Simulation summary

Mg$_2$HfInB$_4$ (space group P-6m2) | r2SCAN meta-GGA | net magnetization: 0.00 μB per atom
TaW3 (space group Fm-3m) | r2SCAN meta-GGA | net magnetization: 0.00 μB per atom
BiGaGe7O18 (space group P-421m) | r2SCAN meta-GGA | net magnetization: 0.00 μB per atom
TiTaVCr3 (space group R3m) | r2SCAN meta-GGA | net magnetization: 0.00 μB per atom
Th$_2$Hf$_2$Cu$_2$O (space group I4/mmm) | r2SCAN meta-GGA (remark: the magnetic order is undecided) | net magnetization: 0.15 μB per atom
Ca$_3$MgHf$_2$Zr$_2$O$_{12}$ (space group P4$_2$/n) | r2SCAN meta-GGA | net magnetization: 0.00 μB per atom
Y2Ti2Cu2O (space group I4/mmm) | r2SCAN meta-GGA | net magnetization: 0.00 μB per atom
alumotantite (AlTaO$_4$) | r2SCAN meta-GGA | net magnetization: 0.00 μB per atom